First-principles data

At the ωB97X-D3(BJ) level, gaseous PtHCl2I(CO)2 shows an electric dipole magnitude of 3.75 D.
At the ωB97M-V without VV10//ωB97X-D3(BJ) level, gaseous MoF4 (name: molybdenum tetrafluoride) shows a permanent dipole moment (PDM) of 0.02 D.
At the ωB97M-V without VV10//ωB97X-D3(BJ) level, gaseous GeMe3(tBu) (name: (tert-butyl)trimethylgermane) shows a permanent dipole moment (PDM) of 0.03 D.
According to scalar-relativistic r2SCAN, an isolated system of one neutral vanadium atom and one neutral lutetium atom (lowest state found, positive when the dipole vector (− to +) points toward Lu) has a dipole moment function μ(R) at R = 2.2 Å of 0.14 D.
According to scalar-relativistic r2SCAN, an isolated system of one neutral bromine atom and one neutral iodine atom (lowest state found, positive when the dipole vector (− to +) points toward I) has a dipole moment function μ(R) at R = 1.3 Å of -1.57 D, a dipole moment function μ(R) at R = 1.4 Å of -1.44 D, a dipole moment function μ(R) at R = 1.5 Å of -1.26 D, a dipole moment function μ(R) at R = 1.6 Å of -1.05 D, a dipole moment function μ(R) at R = 1.8 Å of -0.60 D and a dipole moment function μ(R) at R = 2 Å of -0.18 D.
According to PBE0-D3(BJ), gaseous TeH(NEtMe) has a dipole moment of the molecule, μ of 1.01 D, a HOMO eigenvalue of -6.22 eV, a calculated HOMO–LUMO gap of 5.25 eV, a zero-point vibrational energy (ZPVE) of 306.5 kJ mol⁻¹, an absolute entropy at 298 K (standard state) of 366 J/(mol K) and a harmonic wavenumber of the most intense infrared absorption of 2041 cm⁻¹.
According to PBE0-D3(BJ), gaseous SnEtCl3 has a dipole moment of the molecule, μ of 3.79 D, a HOMO eigenvalue of -8.72 eV, a calculated HOMO–LUMO gap of 6.72 eV, a zero-point vibrational energy (ZPVE) of 180.8 kJ mol⁻¹, an absolute entropy at 298 K (standard state) of 420 J/(mol K) and a harmonic wavenumber of the most intense infrared absorption of 381 cm⁻¹.
At the PBE0-D3(BJ) level, gaseous SnH2(NH2Me) shows a dipole moment of the molecule, μ of 4.68 D, a HOMO eigenvalue of -5.57 eV, a calculated HOMO–LUMO gap of 4.57 eV, a zero-point vibrational energy (ZPVE) of 207.4 kJ mol⁻¹, an absolute entropy at 298 K (standard state) of 333 J/(mol K) and a harmonic wavenumber of the most intense infrared absorption of 1674 cm⁻¹.
According to ωB97M-V without VV10//ωB97X-D3(BJ), gaseous NbO(OH) (name: hydroxooxoniobium) has a permanent dipole moment (PDM) of 2.73 D.
At the ωB97M-V without VV10//ωB97X-D3(BJ) level, gaseous SnCl4(OMe2) (name: tetrachloro(dimethyl ether)tin) shows a permanent dipole moment (PDM) of 5.23 D.
At the scalar-relativistic r2SCAN level, an isolated system of one neutral zinc atom and one neutral ruthenium atom (lowest state found, positive when the dipole vector (− to +) points toward Ru) shows a dipole moment function μ(R) at R = 0.7 Å of 4.76 D, a dipole moment function μ(R) at R = 0.8 Å of 4.99 D, a dipole moment function μ(R) at R = 0.9 Å of 4.85 D, a dipole moment function μ(R) at R = 1 Å of 4.41 D, a dipole moment function μ(R) at R = 1.1 Å of 3.89 D and a dipole moment function μ(R) at R = 1.2 Å of 3.37 D.
At the PBE0-D3(BJ) level, gaseous ReCp(CO)2(PEt3) shows a dipole moment of the molecule, μ of 4.96 D, a HOMO eigenvalue of -5.78 eV, a calculated HOMO–LUMO gap of 5.37 eV, a zero-point vibrational energy (ZPVE) of 797.7 kJ mol⁻¹, an absolute entropy at 298 K (standard state) of 606 J/(mol K) and a harmonic wavenumber of the most intense infrared absorption of 1978 cm⁻¹.
According to ωB97M-V without VV10//ωB97X-D3(BJ), gaseous MoMe (name: methylmolybdenum) has a permanent dipole moment (PDM) of 2.02 D.
At the scalar-relativistic r2SCAN level, an isolated pair of neutral Ar and Hg atoms (lowest electronic state found, positive if the Hg end is positive) shows a dipole moment function μ(R) at R = 1.3 Å of -3.20 D, a dipole moment function μ(R) at R = 1.4 Å of -3.67 D, a dipole moment function μ(R) at R = 1.5 Å of -3.94 D, a dipole moment function μ(R) at R = 1.6 Å of -4.03 D, a dipole moment function μ(R) at R = 1.8 Å of -3.78 D and a dipole moment function μ(R) at R = 2 Å of -3.20 D.
According to ωB97M-V without VV10//ωB97X-D3(BJ), gaseous Mn(O2CH) (name: (formato)manganese) has a permanent dipole moment (PDM) of 0.17 D.
At the rev-vdW-DF2 level, gaseous Zn(tmeda)ICl (from the crystal with space group C2/c, 4 formula units per primitive cell) shows a magnitude of the molecular dipole of 8.49 D, a mean r(Zn–Cl) of 2.200 Å, a mean r(Zn–I) of 2.517 Å and a mean r(Zn–N) of 2.192 Å.
According to ωB97M-V without VV10//ωB97X-D3(BJ), gaseous SnH(OMe)2 (name: hydridodimethoxotin) has a permanent dipole moment (PDM) of 1.80 D.
According to scalar-relativistic r2SCAN, an isolated system of one neutral nitrogen atom and one neutral iodine atom (lowest state found, positive when the dipole vector (− to +) points toward I) has a dipole moment function μ(R) at R = 1.8 Å of 2.11 D and a dipole moment function μ(R) at R = 2 Å of 1.60 D.
According to scalar-relativistic r2SCAN, an isolated system of one neutral rubidium atom and one neutral yttrium atom (lowest state found, positive when the dipole vector (− to +) points toward Y) has a dipole moment function μ(R) at R = 0.7 Å of -1.65 D, a dipole moment function μ(R) at R = 0.8 Å of -1.81 D, a dipole moment function μ(R) at R = 0.9 Å of -0.68 D, a dipole moment function μ(R) at R = 1 Å of -0.77 D, a dipole moment function μ(R) at R = 1.1 Å of -0.42 D and a dipole moment function μ(R) at R = 1.2 Å of -0.55 D.
At the ωB97X-D3(BJ) level, gaseous Mo(NHSi(OSiH3)3)Cl4 shows an electric dipole magnitude of 1.63 D.
At the ωB97M-V without VV10//ωB97X-D3(BJ) level, gaseous SiCl2I (name: dichloroiodosilyl radical) shows a permanent dipole moment (PDM) of 0.60 D.
At the PBE0-D3(BJ) level, gaseous [SnH2]2 shows a dipole moment of the molecule, μ of 0.00 D, a HOMO eigenvalue of -6.34 eV, a calculated HOMO–LUMO gap of 3.81 eV, a zero-point vibrational energy (ZPVE) of 66.0 kJ mol⁻¹, an absolute entropy at 298 K (standard state) of 310 J/(mol K) and a harmonic wavenumber of the most intense infrared absorption of 1248 cm⁻¹.
At the ωB97X-D3(BJ) level, gaseous Ru(NH2NH)Cp(CO)2 shows an electric dipole magnitude of 3.82 D.
According to scalar-relativistic r2SCAN, an isolated system of one neutral gallium atom and one neutral molybdenum atom (lowest state found, positive when the dipole vector (− to +) points toward Mo) has a dipole moment function μ(R) at R = 0.3 Å of -1.66 D, a dipole moment function μ(R) at R = 0.35 Å of -1.12 D, a dipole moment function μ(R) at R = 0.4 Å of 0.36 D, a dipole moment function μ(R) at R = 0.45 Å of 0.46 D, a dipole moment function μ(R) at R = 0.5 Å of 3.27 D and a dipole moment function μ(R) at R = 0.6 Å of 3.85 D.